Computed values

## iodine monobromide [Cmcm, #63]
HSE06+D3 results
computed smallest direct gap: 2.663 eV

## In3GaP2As2 [Amm2, #38], shear strain of +3.38% between the [100] and [010] directions
evGW@r2SCAN results
computed smallest direct gap: 0.806 eV

## GaAl2As3 [P3m1, #156], +1.6% equibiaxial strain in (11-20)
GW (G0W0 from PBEsol) results
computed smallest direct gap: 1.613 eV

## GaAlNP [Pmc2_1, #26]
SCAN+rVV10 results
computed smallest direct gap: 0.639 eV

## stannite Cu2CdSiTe4 [I-42m, #121], uniaxial [100] strain of -1%
sX-LDA results
computed smallest direct gap: 1.271 eV

## Ag2CuTaTe4 [P-42m, #111], under an applied pressure of 6 GPa
HSE results
computed smallest direct gap: 2.031 eV

## CsYIn2Br6 [R3], on the lattice of CsLaIn2Br6
GW (G0W0 from r2SCAN) results
computed smallest direct gap: 5.642 eV

## Al2GeSe [I-42d, #122]
HSE results
computed smallest direct gap: 2.000 eV
hole mass (harmonic mean over directions): 0.510 m_e